First-principles data

- MgRh2Si (Fm-3m), (110) surface, 8.4 Å film: DFT (PBEsol) density of states within about 0.2 eV of the Fermi level 0.456 states/eV per atom
- SrNi2Si2N (I4/mmm), (100) surface, 5.7 Å film: vdW-DF2 density of states within about 0.2 eV of the Fermi level 0.454 states/eV per atom